DFT results

MGGAC run on Cs2NaRhI4Br2 (space group No. 12) (remark: doubtful) finished: harmonic average of the effective mass of holes over crystal directions = 1.405 m0